{"formula": "Ag(111) surface carrying 4.6 adsorbed iodine atoms per nm², with no termination before adsorption", "case": "A = 0.86 nm² per surface cell", "xc": "r2SCAN+rVV10", "remark": "this method missed its lab check on level shifts", "work function Φ [eV]": 5.03, "work-function difference, modified minus unmodified surface [eV]": 0.53}
{"formula": "CH2CHCH2 adsorbate layer on Si-terminated PtSi(011), indexed with b < a < c", "case": "lateral cell area: 1.58 nm²", "xc": "rev-vdW-DF2", "surface work function at 0.6 adsorbates/nm² [eV]": 4.69, "adsorbate Bader charge, averaged over the adlayer, at 0.6 adsorbates/nm² [e]": -1.17, "surface work function at 1.9 adsorbates/nm² [eV]": 4.10, "adsorbate Bader charge, averaged over the adlayer, at 1.9 adsorbates/nm² [e]": -1.22, "surface work function at 2.5 adsorbates/nm² [eV]": 3.85, "adsorbate Bader charge, averaged over the adlayer, at 2.5 adsorbates/nm² [e]": -1.24}
{"formula": "Ta", "sg": "#229", "case": "free-standing 0.98 nm diameter [111] nanowire, 12 atoms/cell", "xc": "DFT-r2SCAN", "remark": "this method missed its lab check on elements' work functions; magnetic here, unlike the bulk, perhaps spuriously", "work function [eV]": 4.23}
{"formula": "pseudomorphic Ta on Os(0001)", "case": "2 monolayers", "xc": "r2SCAN+rVV10", "work function Φ [eV]": 5.46, "nearest-neighbour distance between first-layer atoms and substrate Os atoms [angstrom]": 2.83, "Bader atomic charge averaged over the first layer [e]": 0.42, "absolute Hirshfeld spin moment per atom of the top layer [Bohr magnetons]": 0.00, "top-layer εd relative to EF [eV]": 1.05}
{"formula": "adsorbed C2H5 on the (111) surface of copper", "case": "lateral cell area: 0.9 nm²", "xc": "rev-vdW-DF2", "surface work function at 4.4 adsorbates/nm² [eV]": 4.00, "adsorbate Bader charge, averaged over the adlayer, at 4.4 adsorbates/nm² [e]": -0.28, "surface work function at 5.5 adsorbates/nm² [eV]": 4.00, "adsorbate Bader charge, averaged over the adlayer, at 5.5 adsorbates/nm² [e]": -0.28, "surface work function at 6.7 adsorbates/nm² [eV]": 3.95, "adsorbate Bader charge, averaged over the adlayer, at 6.7 adsorbates/nm² [e]": -0.28}
{"formula": "pseudomorphic vanadium on osmium (0001)", "case": "3-monolayer film", "xc": "r2SCAN+rVV10", "work function Φ [eV]": 4.36, "nearest-neighbour distance between first-layer atoms and substrate Os atoms [angstrom]": 2.56, "Bader atomic charge averaged over the first layer [e]": 0.42, "absolute Hirshfeld spin moment per atom of the top layer [Bohr magnetons]": 1.37, "top-layer εd relative to EF [eV]": 0.69}
{"formula": "an adlayer of atomic N on Al-terminated Al3Ti(110)", "case": "1.4 nm² cell", "xc": "rev-vdW-DF2", "remark": "the surface itself rearranges; may be far too high, as forms that rebuild the surface were set aside", "surface work function at 12.9 adsorbates/nm² [eV]": 4.16, "surface work function at 15.0 adsorbates/nm² [eV]": 4.85}
{"formula": "MoP", "sg": "P-6m2", "case": "free-standing 0.8 nm thick (0001) film, 5 atomic layers, both faces Mo-terminated, with 5.5 H atoms/nm² adsorbed in an ordered layer on the top face", "xc": "PBEsol on rescaled r2SCAN geometries", "remark": "this method missed its lab check on elements' work functions", "work function Φ averaged over both faces [eV]": 4.19}
{"formula": "1,5-cyclooctadiene (cod) adlayer on Ir(211)", "case": "1.82 nm² cell, cod: 1,5-cyclooctadiene", "xc": "rev-vdW-DF2", "remark": "a forced packing, past saturation", "surface work function at 3.8 adsorbates/nm² [eV]": 4.06, "adsorbate Bader charge, averaged over the adlayer, at 3.8 adsorbates/nm² [e]": -0.16}
{"formula": "SiF adlayer on Si-terminated TaSi2(10-12)", "case": "lateral cell area: 1.53 nm²", "xc": "rev-vdW-DF2", "surface work function at 0.7 adsorbates/nm² [eV]": 5.07, "adsorbate Bader charge, averaged over the adlayer, at 0.7 adsorbates/nm² [e]": -0.30, "surface work function at 2.0 adsorbates/nm² [eV]": 5.28, "adsorbate Bader charge, averaged over the adlayer, at 2.0 adsorbates/nm² [e]": -0.27, "surface work function at 3.9 adsorbates/nm² [eV]": 5.56, "adsorbate Bader charge, averaged over the adlayer, at 3.9 adsorbates/nm² [e]": -0.25}
{"formula": "NiSi", "sg": "#62", "case": "free-standing 0.5 nm thick (010) film, number of atomic layers N = 3", "xc": "RPBE on rescaled r2SCAN geometries", "remark": "this method missed its lab check on elements' work functions", "work function [eV]": 4.50}
{"formula": "W(110) surface carrying 10.6 adsorbed oxygen atoms per nm², with no termination before adsorption", "case": "A = 0.85 nm² per surface cell", "xc": "r2SCAN+rVV10", "remark": "this method missed its lab check on level shifts", "work function Φ [eV]": 5.68, "work-function difference, modified minus unmodified surface [eV]": 0.75}
{"formula": "PtAl", "sg": "#198", "case": "free-standing 0.24 nm thick (100) film, 2 atomic layers, both surfaces Al/Pt-terminated and cleaved 0.92 Å above the next Al/Pt layer", "xc": "RPBE on rescaled r2SCAN geometries", "remark": "this method missed its lab check on elements' work functions", "work function [eV]": 4.80}
{"formula": "VSi2", "sg": "#180", "case": "free-standing 0.35 nm thick (10-10) film, 5-atomic-layer slab with two Si-terminated surfaces, each cleaved 0.64 Å above the underlying Si layer", "xc": "RPBE on rescaled r2SCAN geometries", "remark": "this method missed its lab check on elements' work functions", "work function [eV]": 4.51}
{"formula": "adsorbed NO on the (321) surface of molybdenum", "case": "lateral cell area: 1.11 nm²", "xc": "rev-vdW-DF2", "remark": "lies above a mixture of thinner and denser layers in rev-vdW-DF2", "surface work function at 6.3 adsorbates/nm² [eV]": 5.68, "adsorbate Bader charge, averaged over the adlayer, at 6.3 adsorbates/nm² [e]": -1.27, "surface work function at 12.6 adsorbates/nm² [eV]": 6.53, "adsorbate Bader charge, averaged over the adlayer, at 12.6 adsorbates/nm² [e]": -0.94}
{"formula": "layer of I adatoms on the (0001) surface of Ti5Si3 with mixed Si-Ti termination", "case": "lateral cell area: 1.44 nm²", "xc": "rev-vdW-DF2", "remark": "the program warned about an electronic state", "surface work function at 5.6 adsorbates/nm² [eV]": 5.28, "adsorbate Bader charge, averaged over the adlayer, at 5.6 adsorbates/nm² [e]": -0.44, "surface work function at 6.9 adsorbates/nm² [eV]": 5.25, "adsorbate Bader charge, averaged over the adlayer, at 6.9 adsorbates/nm² [e]": -0.39}
{"formula": "adsorbed NH on the (10-15) surface of ruthenium", "case": "lateral cell area: 1.35 nm²", "xc": "rev-vdW-DF2", "surface work function at 8.9 adsorbates/nm² [eV]": 3.42, "adsorbate Bader charge, averaged over the adlayer, at 8.9 adsorbates/nm² [e]": -0.65, "surface work function at 11.8 adsorbates/nm² [eV]": 3.09, "adsorbate Bader charge, averaged over the adlayer, at 11.8 adsorbates/nm² [e]": -0.65, "surface work function at 14.8 adsorbates/nm² [eV]": 3.02, "adsorbate Bader charge, averaged over the adlayer, at 14.8 adsorbates/nm² [e]": -0.62}
{"formula": "adlayer of atomic Ru on Ru/Si-terminated CsCl-type RuSi(110)", "case": "lateral cell area: 0.97 nm²", "xc": "rev-vdW-DF2", "remark": "lies above a mixture of thinner and denser layers in rev-vdW-DF2; the program warned about an electronic state", "surface work function at 8.2 adsorbates/nm² [eV]": 4.66, "adsorbate Bader charge, averaged over the adlayer, at 8.2 adsorbates/nm² [e]": -0.25, "surface work function at 14.4 adsorbates/nm² [eV]": 5.28, "adsorbate Bader charge, averaged over the adlayer, at 14.4 adsorbates/nm² [e]": -0.19}
{"formula": "layer of Cl adatoms on the (110) surface of NiAl with mixed Al-Ni termination", "case": "lateral cell area: 0.94 nm²", "xc": "rev-vdW-DF2", "surface work function at 1.1 adsorbates/nm² [eV]": 4.90, "adsorbate Bader charge, averaged over the adlayer, at 1.1 adsorbates/nm² [e]": -0.70, "surface work function at 6.4 adsorbates/nm² [eV]": 5.08, "adsorbate Bader charge, averaged over the adlayer, at 6.4 adsorbates/nm² [e]": -0.72, "surface work function at 8.5 adsorbates/nm² [eV]": 5.05, "adsorbate Bader charge, averaged over the adlayer, at 8.5 adsorbates/nm² [e]": -0.72}
{"formula": "N-terminated (10-11) surface of ε-phase TaN with a layer of adsorbed O atoms", "case": "lateral cell area: 1.12 nm²", "xc": "rev-vdW-DF2", "surface work function at 0.9 adsorbates/nm² [eV]": 4.43, "adsorbate Bader charge, averaged over the adlayer, at 0.9 adsorbates/nm² [e]": -1.14, "surface work function at 3.6 adsorbates/nm² [eV]": 4.91, "adsorbate Bader charge, averaged over the adlayer, at 3.6 adsorbates/nm² [e]": -1.13, "surface work function at 5.4 adsorbates/nm² [eV]": 5.27, "adsorbate Bader charge, averaged over the adlayer, at 5.4 adsorbates/nm² [e]": -1.12}
{"formula": "layer of Ni adatoms on the Si-terminated (111) surface of NiSi2", "case": "lateral cell area: 1.15 nm²", "xc": "rev-vdW-DF2", "surface work function at 0.9 adsorbates/nm² [eV]": 4.71, "adsorbate Bader charge, averaged over the adlayer, at 0.9 adsorbates/nm² [e]": -0.28, "surface work function at 2.6 adsorbates/nm² [eV]": 4.60, "adsorbate Bader charge, averaged over the adlayer, at 2.6 adsorbates/nm² [e]": -0.27}
{"formula": "CoSi2", "sg": "#225", "case": "free-standing 1.84 nm thick (111) film, 18 atomic layers, Si termination top and bottom, bulk-truncated d12(Si–Co) = 0.77 Å, ordered F adatoms (8.2 nm⁻²) on the top face only", "xc": "DFT-r2SCAN", "remark": "this method missed its lab check on elements' work functions; partly reconstructed from the ideal cut", "work function Φ averaged over both faces [eV]": 6.05}
{"formula": "RuAl", "sg": "Pm-3m", "case": "free-standing 0.78 nm thick (111) film, 9 atomic layers, both faces Al-terminated, with 6.5 F atoms/nm² adsorbed in an ordered layer on the top face", "xc": "RPBE on rescaled r2SCAN geometries", "remark": "this method missed its lab check on elements' work functions", "work function Φ averaged over both faces [eV]": 4.94}
{"formula": "layer of adsorbed H atoms on Si-terminated ZrSi2(021) (c < a < b setting)", "case": "lateral cell area: 0.92 nm²", "xc": "rev-vdW-DF2", "surface work function at 1.1 adsorbates/nm² [eV]": 4.86, "adsorbate Bader charge, averaged over the adlayer, at 1.1 adsorbates/nm² [e]": -0.64, "surface work function at 4.4 adsorbates/nm² [eV]": 4.59, "adsorbate Bader charge, averaged over the adlayer, at 4.4 adsorbates/nm² [e]": -0.64, "surface work function at 6.6 adsorbates/nm² [eV]": 4.56, "adsorbate Bader charge, averaged over the adlayer, at 6.6 adsorbates/nm² [e]": -0.63}